DFT results

Q: What does LDA give for L12 Ir₃Zr ((001) in-plane biaxial strain of +0.5%)?
A: The density of states within about 0.2 eV of the Fermi level is 0.725 states/eV per atom and the mean Fermi velocity is 4.973 10⁵ m/s.